Computed values

With r2SCAN, intrinsic part, bands filled at 300 K, we obtain for orthorhombic W5Mo (Cmmm) a collinear spin Hall conductivity from r2SCAN with spins parallel to the spin current of 67 ħ/e S/cm and a spin-Hall conductivity (SHC) at the r²SCAN level of -722 ħ/e S/cm. With r2SCAN, intrinsic part, bands filled at 300 K, we obtain for tetragonal HfSiTe (P4/nmm) a collinear spin Hall conductivity from r2SCAN with spins parallel to the spin current of 10 ħ/e S/cm and a spin-Hall conductivity (SHC) at the r²SCAN level of -234 ħ/e S/cm. Calculations on cubic Ta3Be2GaC (F-43m) with r2SCAN, intrinsic part, bands filled at 300 K yield a collinear spin Hall conductivity from r2SCAN with spins parallel to the spin current of 0 ħ/e S/cm and a spin-Hall conductivity (SHC) at the r²SCAN level of -1617 ħ/e S/cm. Calculations on tetragonal Pa2ReC2 (I4/mmm) with r2SCAN, intrinsic part, bands filled at 300 K (remark: without its moments) yield a collinear spin Hall conductivity from r2SCAN with spins parallel to the spin current of 36 ħ/e S/cm and a spin-Hall conductivity (SHC) at the r²SCAN level of 365 ħ/e S/cm. Calculations on tetragonal TaW2 (I4/mmm) with r2SCAN, intrinsic part, bands filled at 300 K yield a collinear spin Hall conductivity from r2SCAN with spins parallel to the spin current of 13 ħ/e S/cm and a spin-Hall conductivity (SHC) at the r²SCAN level of -683 ħ/e S/cm. With r2SCAN, intrinsic part, bands filled at 300 K, we obtain for hexagonal LaAu2Hg3 (P6/mmm) (remark: two meshes differ by 30) a collinear spin Hall conductivity from r2SCAN with spins parallel to the spin current of 31 ħ/e S/cm. Calculations on BaAg3Au2 (P6/mmm) with r2SCAN, intrinsic part, bands filled at 300 K (remark: two meshes differ by 24) yield a collinear spin Hall conductivity from r2SCAN with spins parallel to the spin current of 30 ħ/e S/cm. With r2SCAN, intrinsic part, bands filled at 300 K, we obtain for rock-salt PaAs a collinear spin Hall conductivity from r2SCAN with spins parallel to the spin current of 0 ħ/e S/cm and a spin-Hall conductivity (SHC) at the r²SCAN level of -299 ħ/e S/cm. With r2SCAN, intrinsic part, bands filled at 300 K, we obtain for Hf2PbC (R-3m) a collinear spin Hall conductivity from r2SCAN with spins parallel to the spin current of 190 ħ/e S/cm and a spin-Hall conductivity (SHC) at the r²SCAN level of -448 ħ/e S/cm. Calculations on triclinic Pd4Pt16As5Se11 (P1) with r2SCAN, intrinsic part, bands filled at 300 K yield a collinear spin Hall conductivity from r2SCAN with spins parallel to the spin current of 422 ħ/e S/cm and a spin-Hall conductivity (SHC) at the r²SCAN level of 232 ħ/e S/cm. Calculations on trigonal InBi3 (P-3m1) with r2SCAN, intrinsic part, bands filled at 300 K yield a collinear spin Hall conductivity from r2SCAN with spins parallel to the spin current of 159 ħ/e S/cm and a spin-Hall conductivity (SHC) at the r²SCAN level of 617 ħ/e S/cm. With r2SCAN, intrinsic part, bands filled at 300 K, we obtain for Pa2PbC (P4/nmm) a collinear spin Hall conductivity from r2SCAN with spins parallel to the spin current of 173 ħ/e S/cm and a spin-Hall conductivity (SHC) at the r²SCAN level of 338 ħ/e S/cm.